{"formula": "CoNi4O8", "sg": "C2/m", "xc": "r2SCAN+U", "Bader partial charge averaged over Ni sites [e]": 1.48, "Bader partial charge averaged over Co sites [e]": 1.49, "Bader partial charge averaged over O sites [e]": -0.93}
{"formula": "Sc4Ru3Ag", "sg": "P4/mmm", "xc": "r2SCAN meta-GGA", "Bader partial charge averaged over Sc sites [e]": 1.50, "Bader partial charge averaged over Ru sites [e]": -1.63, "Bader partial charge averaged over Ag sites [e]": -1.10}
{"formula": "MgAg2Cs2Br6", "sg": "R-3m", "xc": "r2SCAN+rVV10", "Bader partial charge averaged over Cs sites [e]": 0.87, "Bader partial charge averaged over Ag sites [e]": 0.43, "Bader partial charge averaged over Mg sites [e]": 1.71, "Bader partial charge averaged over Br sites [e]": -0.72}
{"formula": "MoBaO3", "sg": "C2221", "xc": "r2SCAN+U", "Bader partial charge averaged over Ba sites [e]": 1.62, "Bader partial charge averaged over Mo sites [e]": 2.25, "Bader partial charge averaged over O sites [e]": -1.29}
{"formula": "Mo2FeRbO8", "sg": "P-3m1", "xc": "r2SCAN+U", "Bader partial charge averaged over Rb sites [e]": 0.90, "Bader partial charge averaged over Fe sites [e]": 2.07, "Bader partial charge averaged over Mo sites [e]": 2.77, "Bader partial charge averaged over O sites [e]": -1.06}
{"formula": "CoSb2O4", "sg": "P42/m", "xc": "r2SCAN+U", "Bader partial charge averaged over Co sites [e]": 1.42, "Bader partial charge averaged over Sb sites [e]": 1.89, "Bader partial charge averaged over O sites [e]": -1.30}
{"formula": "wolframite-type MoNiO4", "xc": "r2SCAN+U", "Bader partial charge averaged over Ni sites [e]": 1.43, "Bader partial charge averaged over Mo sites [e]": 2.90, "Bader partial charge averaged over O sites [e]": -1.08}
{"formula": "Ca8As5I", "sg": "I-4", "xc": "r2SCAN+rVV10", "Bader partial charge averaged over Ca sites [e]": 1.40, "Bader partial charge averaged over As sites [e]": -2.05, "Bader partial charge averaged over I sites [e]": -0.92}
{"formula": "Ir3CoV4", "sg": "I4/mmm", "xc": "r2SCAN meta-GGA", "Bader partial charge averaged over V sites [e]": 1.13, "Bader partial charge averaged over Co sites [e]": -0.43, "Bader partial charge averaged over Ir sites [e]": -1.37}
{"formula": "Cu4Pd15Cr", "sg": "P4/mmm", "xc": "r2SCAN meta-GGA", "Bader partial charge averaged over Cr sites [e]": 1.04, "Bader partial charge averaged over Pd sites [e]": -0.15, "Bader partial charge averaged over Cu sites [e]": 0.31}
{"formula": "BiLa3Te2", "sg": "Immm", "xc": "r2SCAN+rVV10", "Bader partial charge averaged over La sites [e]": 1.52, "Bader partial charge averaged over Bi sites [e]": -1.65, "Bader partial charge averaged over Te sites [e]": -1.45}
{"formula": "Ir6LaGe6", "sg": "P6/mmm", "xc": "r2SCAN meta-GGA", "Bader partial charge averaged over La sites [e]": 1.49, "Bader partial charge averaged over Ir sites [e]": -0.64, "Bader partial charge averaged over Ge sites [e]": 0.39}